Computed values

Q: What does DD-RSH-CAM give for an Ag dopant on a Zr site (AgZr) in ordered Hf0.5Zr0.5O2 (Cmmm, #65)?
A: The distance between Ag and its nearest neighbor O in the +1 charge state is 2.00 Å, the displacement of Ag from the lattice site in charge state +1 is 0.00 Å, the distance between Ag and its nearest neighbor O in the 0 charge state is 2.04 Å, the displacement of Ag from the lattice site in charge state 0 is 0.00 Å, the distance between Ag and its nearest neighbor O in the -2 charge state is 2.14 Å and the displacement of Ag from the lattice site in charge state -2 is 0.00 Å.